{"compound": "RuPtNi2Al4 (110)", "space_group": "P4mm", "system": "10.6 Å thick film", "method": "r2SCAN+rVV10", "average DOS within approximately ±0.2 eV of the Fermi level [states/eV per atom]": 0.395}
{"compound": "Pd8InGa2 (001)", "space_group": "Immm", "system": "6.1 Å thick film", "method": "HSE06 hybrid DFT", "average DOS within approximately ±0.2 eV of the Fermi level [states/eV per atom]": 0.293}
{"compound": "ScNbCo2 (110)", "space_group": "P4/mmm", "system": "6.4 Å thick film", "method": "DFT (PBEsol)", "average DOS within approximately ±0.2 eV of the Fermi level [states/eV per atom]": 0.725, "spin polarization near EF [%]": -7.03, "max. atomic spin moment ms [μB]": 0.505}
{"compound": "Ti4Nb4Zn (100)", "space_group": "I4/mmm", "system": "4.7 Å thick film", "method": "DFT (PBEsol)", "average DOS within approximately ±0.2 eV of the Fermi level [states/eV per atom]": 1.339}
{"compound": "Pd2Ni6N", "system": "film, in (111) orientation,, thickness ≈ 8 Å, indices referred to the ordered cell, V substituted for the outermost Ni", "method": "r2SCAN meta-GGA", "average DOS within approximately ±0.2 eV of the Fermi level [states/eV per atom]": 1.132}
{"compound": "U3Si (101)", "space_group": "I4/mcm", "system": "4.8 Å thick film", "method": "HSE06 hybrid DFT", "average DOS within approximately ±0.2 eV of the Fermi level [states/eV per atom]": 1.093}
{"compound": "Pt3TeSe5", "space_group": "R3", "method": "rVV10", "average DOS within approximately ±0.2 eV of the Fermi level [states/eV per atom]": 0.286, "polycrystalline shear modulus in the Voigt-Reuss-Hill approximation [GPa]": 29.63, "Young's modulus E in the Hill approximation [GPa]": 75.00, "elastic tensor component C11 [GPa]": 152.7, "elastic tensor component C12 [GPa]": 51.73, "elastic tensor component C13 [GPa]": 34.14}
{"compound": "MgAg3", "system": "film, in (0001) orientation,, ca. 7 Å thick, outermost silver exchanged for cadmium", "method": "DFT (PBEsol)", "average DOS within approximately ±0.2 eV of the Fermi level [states/eV per atom]": 0.416}
{"compound": "RhPd2Cu5 (100)", "space_group": "I4/mmm", "system": "5.7 Å thick film", "method": "r2SCAN meta-GGA", "average DOS within approximately ±0.2 eV of the Fermi level [states/eV per atom]": 0.897}
{"compound": "Ta2Nb2CN3", "space_group": "P-3m1", "method": "HSE12", "average DOS within approximately ±0.2 eV of the Fermi level [states/eV per atom]": 0.282}
{"compound": "La4Sc", "space_group": "I4/mmm", "system": "(110) surface, 5.1 Å film", "method": "DFT (PBEsol)", "average DOS within approximately ±0.2 eV of the Fermi level [states/eV per atom]": 2.273}
{"compound": "Ta2Mo2C3 (001)", "space_group": "C2/m", "system": "10.4 Å thick film", "method": "DFT (PBEsol)", "average DOS within approximately ±0.2 eV of the Fermi level [states/eV per atom]": 0.419}